- OH-terminated amorphous SiO<sub>2</sub> (4.1 OH nm⁻²), reaction PH2(tBu) → C4H10P* + H* (by P-H scission, with the H going to the surface's O, opening one of the surface's Si-O bonds; PH2(tBu) = (tert-butyl)phosphine), slab cell with a surface area of 1.45 nm²: ωB97M-V//r2SCAN+rVV10 (remark: not checked against measurements; one patch of a glass that a learned potential made; the slab has a lower form) E(adsorbed products) − E(separated reactants) 0.50 eV
- amorphous SiBCN (hydrogen content 8 at.%, cell composition Si<sub>28</sub>B<sub>24</sub>N<sub>54</sub>C<sub>8</sub>H<sub>10</sub>), reaction B-N + H2 → B-H + H-N of one molecule with one B-N bond, representative site, bond length 1.46 Å, first shell of attacked B: 2 N + 1 C, first shell of leaving N: 2 B + 1 Si at 113° and 137° to the bond: PBE0-D3(BJ) on r2SCAN+rVV10 geometries (remark: the same calculation in r2SCAN+rVV10 missed its lab check on reaction energies; the glass is a bond-switching model; this glass's gap and easiest reactions may be those of defects) energy of reaction from the separated gas molecule and glass, negative when energetically favored -0.51 eV
- amorphous In-Zn oxide (In:Zn = 5:1), In atom (bonded to 5 O; 3.69 Å from the defect) at an O vacancy holding one H (charge +1; as H on metal; the missing O was bonded to 3 In and 1 Zn; nearest metals In at 2.0 Å, Zn at 2.5 Å, In at 2.6 Å, In at 2.8 Å and In at 3.0 Å): DFT (r2SCAN) (remark: such values missed their lab check, which had only other elements; a learned potential made the glass) C_Q(¹¹⁵In) 159 MHz, η<sub>Q</sub> 0.75
- Si(111), with one H on each top Si atom, etch step (*Si)SiH2(OH) + HF(g) + H2O(g) → *SiH + H2O(g) + SiH2F(OH)(g) (HF breaking the last Si-Si back bond, with H2O as the proton's relay), 1.15 nm² cell: transition-state theory on ωB97M-V//r2SCAN+rVV10 (remark: r2SCAN+rVV10 missed its lab check on barriers) log10 of the rate constant (s⁻¹) from the adsorbed state at 25 °C -12.2, log10 of the rate constant (s⁻¹) from the adsorbed state at 250 °C -2.4, log10 of the rate constant (s⁻¹) from the adsorbed state at 600 °C 2.7
- gas-phase ion-pair formation e⁻ + InMe2F → InMeF⁺ + CH3⁻ + e⁻: CCSD(T)//ωB97X-D3(BJ) (remark: not checked against measurements) minimum energy thermochemically required for the reaction at 0 K 9.82 eV
- the gas-phase dissociation Ir(allyl)(CO)3⁺ → Ir(CO)3 + allyl⁺: ωB97M-V//ωB97X-D3(BJ) (remark: not checked against measurements) dissociation energy (T = 0 K) 3.45 eV
- the reaction NiCp(NO)(g) + 2 Al(CH3)3(g) → NiAl(s) + Al(CH3)2Cp(g) + HCN(g) + CO(g) + 3/2 H2(g) + 2 CH4(g): ωB97M-V with measured sublimation enthalpies and rev-vdW-DF2's formation energy of the solid (remark: this method missed its lab check) Δ<sub>r</sub>H(298 K) -3.43 eV
- F/Al(100) with 3.1 F atoms nm⁻² adsorbed on the originally clean surface, A = 1.27 nm² per surface cell: RPBE//r2SCAN+rVV10 (remark: a rebuilt layer, which a real surface needn't reach; r2SCAN+rVV10 missed its lab check on level shifts) work function Φ 4.41 eV, shift in work function (ΔΦ) caused by the surface modification 0.18 eV